Computed values

| crystal | symmetry | case | method | remark | result |
|---|---|---|---|---|---|
| AgClCs2 | Cmcm, no. 63 | neutral V_Cl, 40-atom supercell | r2SCAN | - | mean outward relaxation of the nearest neighbours around the defect 0.080 Å; max. displacement of host atoms 0.102 Å |
| HgSeTe2Zn2 | P1, no. 1 | neutral V_Te (site 1 of 4), 24-atom supercell | r2SCAN | - | mean outward relaxation of the nearest neighbours around the defect -0.455 Å; max. displacement of host atoms 2.980 Å |
| B4OsPu | Cmmm, no. 65 | neutral V_Pu, 24-atom supercell | PBEsol | not the ground state | mean outward relaxation of the nearest neighbours around the defect -0.026 Å; max. displacement of host atoms 0.124 Å |
| N3ScY2 | Cmc21, no. 36 | neutral V_Y, 36-atom supercell | r2SCAN | - | mean outward relaxation of the nearest neighbours around the defect 0.220 Å; max. displacement of host atoms 0.318 Å |
| Cu2F2SSeSr2 | P4mm, no. 99 | neutral Cu_Se, 32-atom supercell | r2SCAN | - | mean outward relaxation of the nearest neighbours around the defect -0.079 Å; max. displacement of host atoms 0.098 Å |
| Ba2Ga4PdZn3 | P-4m2, no. 115 | neutral Pd_Zn (4-fold site), 30-atom supercell | r2SCAN | - | mean outward relaxation of the nearest neighbours around the defect -0.022 Å; max. displacement of host atoms 0.111 Å |
| CuIn5Pd6 | C2/m, no. 12 | neutral V_Pd (next to 2 Cu, 6 In and 6 Pd), 24-atom supercell | r2SCAN | - | mean outward relaxation of the nearest neighbours around the defect -0.043 Å; max. displacement of host atoms 0.298 Å |
| InGa2P3 | Pmn21 | neutral Ga-on-P antisite (next to 4 Ga), 24-atom cell | r2SCAN | - | mean outward relaxation of the nearest neighbours around the defect 0.068 Å; max. displacement of host atoms 0.081 Å |
| F3LiNi | R-3, no. 148 | neutral Ni_Li, 40-atom supercell | r2SCAN | doubtful: the result may have an error that comes from the set-up or the analysis | mean outward relaxation of the nearest neighbours around the defect 0.047 Å |
| Hf2IrO8W | Cmmm, no. 65 | neutral V_O (next to 2 Hf and 1 Ir), 24-atom supercell | r2SCAN | - | mean outward relaxation of the nearest neighbours around the defect -0.324 Å; max. displacement of host atoms 0.573 Å |
| Cd2SSe3Zn2 | Amm2, no. 38 | neutral V_Zn (next to 4 Se), 32-atom supercell | r2SCAN | - | mean outward relaxation of the nearest neighbours around the defect -0.123 Å; max. displacement of host atoms 0.174 Å |
| As4In6PSb | P3m1, no. 156 | neutral V_In (site 2 of 6), 36-atom supercell | r2SCAN | - | mean outward relaxation of the nearest neighbours around the defect -0.067 Å; max. displacement of host atoms 0.389 Å |
| TaMoS3Te | Imm2 | neutral S vacancy (site 2 of 3), 24-atom cell | r²SCAN+rVV10 | - | mean outward relaxation of the nearest neighbours around the defect -0.008 Å; max. displacement of host atoms 0.126 Å |
| O8SiTi2Zr | Cmmm, no. 65 | neutral V_Si, 48-atom supercell | r2SCAN | - | mean outward relaxation of the nearest neighbours around the defect 0.214 Å; max. displacement of host atoms 0.223 Å |
| Cu3O4Y | Pm-3n, no. 223 | neutral V_O, 32-atom supercell | r2SCAN | - | mean outward relaxation of the nearest neighbours around the defect -0.090 Å; max. displacement of host atoms 0.123 Å |
| S2Se2SnTi | P-3m1, no. 164 | neutral V_Se, 54-atom supercell | r²SCAN+D3(BJ) | - | mean outward relaxation of the nearest neighbours around the defect 0.078 Å; max. displacement of host atoms 0.101 Å |
| Al2Co2IrMn2Rh | P-4m2, no. 115 | neutral Mn_Rh, 32-atom supercell | PBEsol | doubtful | mean outward relaxation of the nearest neighbours around the defect -0.033 Å; max. displacement of host atoms 0.098 Å |
| Au4Ga3Sn3 | P3m1, no. 156 | neutral V_Au (site 1 of 4), 40-atom supercell | r2SCAN | - | mean outward relaxation of the nearest neighbours around the defect -0.158 Å; max. displacement of host atoms 0.393 Å |
| Cd3HgS8Zn4 | Pm, no. 6 | neutral Hg_Zn (site 3 of 4), 32-atom supercell | r2SCAN | - | mean outward relaxation of the nearest neighbours around the defect 0.160 Å; max. displacement of host atoms 0.212 Å |
| Ga3Ge2O14Sr3Ta | P321, no. 150 | neutral V_Sr, 46-atom supercell | r2SCAN | - | mean outward relaxation of the nearest neighbours around the defect 0.200 Å; max. displacement of host atoms 0.559 Å |
| In2Ga2Se3Te | Cm | neutral Te vacancy, 48-atom cell | r²SCAN+D3(BJ) | - | mean outward relaxation of the nearest neighbours around the defect -0.341 Å; max. displacement of host atoms 0.761 Å |
| Au3GeSc4 | R-3m, no. 166 | neutral V_Au (next to 3 Au, 3 Ge and 8 Sc), 32-atom supercell | r2SCAN | - | mean outward relaxation of the nearest neighbours around the defect -0.035 Å; max. displacement of host atoms 0.209 Å |
| Al5As4InP2 | P3m1, no. 156 | neutral V_In, 48-atom supercell | r2SCAN | - | mean outward relaxation of the nearest neighbours around the defect -0.303 Å; max. displacement of host atoms 0.440 Å |
| Ge8S3Te5 | Cm, no. 8 | neutral S_Ge (site 3 of 5), 32-atom supercell | PBEsol | - | mean outward relaxation of the nearest neighbours around the defect 0.083 Å; max. displacement of host atoms 0.596 Å |